Calculated properties

## amorphous InGaZnO4 of low density (4.75 g/cm³), O atom (bonded to 1 In and 2 Ga at 1.82 to 2.35 Å), defect-free, quenched sample 8
DFT (r2SCAN) results
remark: such values missed their lab check; a learned potential made the glass
¹⁷O quadrupole coupling constant (C_Q): 4.82 MHz
EFG asymmetry parameter η: 0.20